a-InGaZnO4, V_Ga; HSE06 hybrid DFT (remark: this method failed its lab check; a learned potential made the glass); standard deviation over sites of the transition level above valence band (-1/-2) 0.16 eV; standard deviation over sites of the transition level above valence band (-2/-3) 0.20 eV; standard deviation over sites of the transition level above valence band (-1/-3) 0.10 eV
a-Te-Ge-Se (29 at.% Ge and 10 at.% Se, balance Te); r2SCAN meta-GGA (remark: a learned potential made the glass); static dielectric constant 20.232
a-B-C-N (27 at.% C and 12 at.% N, balance B, mass density 1.921 g cm⁻³); r2SCAN meta-GGA (remark: a learned potential made the glass); static dielectric constant 12.062
a-Si24Y9.5Al4.6O47.7N14.2; r²SCAN+rVV10 (remark: a learned potential made the glass); Cahill-Pohl minimum thermal conductivity at 300 K 1.2 W/(m K); Cahill-Pohl minimum thermal conductivity at high temperature 1.5 W/(m K); longitudinal speed of sound 6.74 km/s; transverse speed of sound 3.74 km/s